Calculated properties

DFT-PBEsol run on MnSnNi6 in Fm-3m finished: mixing energy relative to MnNi₃ and SnNi₃ in the Pm3̄m structure = 42.80 meV per atom, Hill-averaged Poisson ratio = 0.305, longitudinal sound speed in the polycrystalline material = 5.712 km s⁻¹, transverse sound velocity vt of the polycrystalline aggregate = 3.023 km s⁻¹, elastic Debye temperature θD = 443.6 K